According to PBEsol, CoAg2Al3 (P3m1) (-3% uniaxial strain along [1-100]) has a density of states within about 0.2 eV of the Fermi level of 0.501 states/eV per atom, a spin polarisation near the Fermi level of -18.31 % and a largest spin moment on one atom of 0.518 μB.